Calculated properties

1. α-cristobalite SiO2(101) with 4.9 single silanols per nm², N atom (in BClH2N; bonded to 2 H and B; accepting an H bond from O, donating an H bond to O) of the adsorbed product of the step O-BCl2* + NH3 → O-BCl(NH2)* + HCl (earlier: BCl3 binds at O-H and loses Cl as HCl), coverage 0.61 per nm²: r2SCAN+rVV10 (remark: the product may have lower forms) internuclear distance of the nitrogen-hydrogen bond 1.01 Å, internuclear distance of the nitrogen-boron bond 1.40 Å, hydrogen-bond distance to the H of the donor O–H group 2.05 Å, H···acceptor distance of the hydrogen bond donated to O 2.17 Å, Δz above the uppermost heavy atom of the adsorbate-free surface 1.5 Å
2. second transition state in the aqueous cleavage of the Si-H bond of SiH(SiH3)2-H (a cluster model of silicon) by OH⁻, 6 further explicit waters, etchant at 1 mol/L, associative path; at this point: Si-H breaks and H transfer: B3LYP-D4/C-PCM d(Si–H) for the bond to the leaving group 2.079 Å, magnitude of the imaginary vibrational frequency 757 1/cm
3. PhSH adsorbed on Si(100)-(2×1), with one H on each dimer atom, adsorbed without dissociation, 0.85/nm²: r2SCAN+rVV10 net Bader charge of the adsorbate 0.00 e, adsorption-induced change in vacuum level, ΔE_vac -0.08 eV
4. glassy InGaZnO₄, O atom (bonded to 2 In and 1 Ga; 2.94 Å from the defect) at an O vacancy (charge 0; the missing O was bonded to 1 In and 3 Zn; nearest metals Zn at 1.6 Å, Zn at 1.8 Å, In at 1.9 Å, Zn at 2.5 Å and Ga at 3.3 Å): DFT-r2SCAN (remark: such values missed their lab check; a learned potential made the glass) ¹⁷O quadrupolar coupling constant C_Q 4.75 MHz, EFG tensor asymmetry 0.65
5. Mn-doped polar orthorhombic ZrO₂ (Pca2₁) with Mn on 9.38% of cation sites and charge-compensating vacancies on 4.69% of O sites, fully relaxed, single Zr₂₉Mn₃O₆₁ SQS: r2SCAN+rVV10 (remark: a more distorted form of the stress-free polar phase is lower) average clamped static dielectric constant 27.0, κ along the long axis a (static, fixed strain) 22.0, ε22(0), electronic plus ionic, at fixed strain 25.9, static dielectric constant along the polar c axis at fixed strain 33.0
6. rutile TiO₂ with 2 Y_Ti and 1 V_O per 8-f.u. cell, lowest-energy site configuration examined, film of (001) orientation biaxially strained to -2%, C2 space group, axes as in ideal rutile with b ≥ a, single domain at 0 K with the cell held fixed: DFT (LDA) (remark: the same calculation in r2SCAN+rVV10 missed its lab check; the cell is polar, so this may be a frozen ferroelectric's response; its symmetry isn't settled; undoped rutile TiO2 comes out much too soft) through-thickness large-signal dielectric constant κ for a ±1 MV/cm field swing 62.2, field-induced polarization perpendicular to the film at 1 MV/cm 5.42 μC/cm2, capacitive energy density at 1 MV/cm (E ⊥ film plane) 2.63 J/cm³
7. an extra Al atom in amorphous Y2O3, charge +1, mean over cells: HSE06 on r2SCAN geometries (remark: not checked against measurements; a learned potential made the glass; charge or spin leaves the guest in some cells; a saddle is unconfirmed; a lower path may be missing) migration barrier over 10 Å from the lowest-energy site 3.50 eV
8. ZB indium monophosphide, Ti incorporated on the In sublattice, charge state +1, free-carrier scattering neglected, defect concentration 1 × 10²⁰ cm⁻³, T = 300 K, RTA: r2SCAN + T-matrix and Boltzmann transport (remark: this method missed its lab check on dopants that give free carriers; the defect's scattering is probably a little low) frequency below which phonons contribute 50% of κL 1.2 THz, phonon MFP at 50% thermal conductivity accumulation 440 nm
9. reaction Ru(acac)2(CO)2* → Ru(acac)2(CO)* + CO* on Ru(0001) precovered with 12.6 Si per nm², 1.59 nm² cell, acac: acetylacetonate: rev-vdW-DF2 (remark: this method missed its lab check on clean surfaces' barriers; the layer has a lower arrangement that the search missed; the search may have missed a lower arrangement of the layer; DFT didn't follow the whole path) TS energy vs. gas-phase reactant -0.08 eV
10. wurtzite Zn₀.₆₇Mg₀.₃₃O:Hf with 4.17% cation-site substitution and 4.17% of cation sites vacant for charge compensation, fully relaxed, single Zn₂₈Mg₁₆Hf₂O₄₈ SQS: DFT-r2SCAN (remark: not checked against measurements) longitudinal acoustic velocity along c (open circuit) 5.55 km s⁻¹
11. boron nitride in F-43m, no. 216, interstitial N, charge +1, spin 1, about D2d symmetry, nucleus: B with 4 N at 1.54 to 1.57 Å, 3.6 Å from the atom with the most spin, mean of 8 alike: DD-PBE0 on HSE06 geometries a_iso(¹¹B) 2.84 MHz, ¹¹B anisotropic hyperfine constant b (A∥ = a + 2b) 0.74 MHz, boron-11 quadrupole coupling constant (QCC) -0.21 MHz, spin density integrated over the atom's Voronoi cell 0.008 electrons
12. the gas-phase dissociative electron attachment e⁻ + ScI2(OH) → ScI(OH) + I⁻: r2SCAN-D4//ωB97X-D3(BJ) (remark: not checked against measurements) 0 K thermochemical threshold energy 0.82 eV
13. Kr–Tl pair (neutral atoms, isolated), lowest electronic state found, relative to the separated-atom limit: scalar-relativistic Hartree-Fock (remark: not checked against measurements) two-body interaction energy at 0.35 Å separation 9970.8 eV, two-body interaction energy at 0.4 Å separation 6892.7 eV, two-body interaction energy at 0.45 Å separation 4861.0 eV, two-body interaction energy at 0.5 Å separation 3460.3 eV, two-body interaction energy at 0.6 Å separation 1873.6 eV, two-body interaction energy at 0.7 Å separation 1100.5 eV
14. beta-gallium sesquioxide, N incorporated on the O sublattice, O site with 3 Ga ligands, mean bond length 1.91 Å, net spin moment 0 μB when the charge is +3 and 1 μB when it is +2, metastable geometry at charge +3: DFT-HSE06 (remark: one charge is never the lowest (negative U); a lower electronic state was found) (3+/2+) charge transition level above the VBM 0.64 eV, (3+/2+) charge transition level below the CBM 3.56 eV
15. metallic silver in Fm-3m, no. 225, freestanding (100) thin film (t = 1.85 nm), 9-layer slab: PBEsol on rescaled r2SCAN geometries electronic density of states at the Fermi energy, N(EF) 0.263 states/(eV atom)
16. dissociation of adsorbed CH₃CHCH into adsorbed CH₂CHCH and H on the Al/Rh-terminated RhAl(110) surface: rev-vdW-DF2 (remark: this method missed its lab check) Ea from the adsorbed reactant 1.02 eV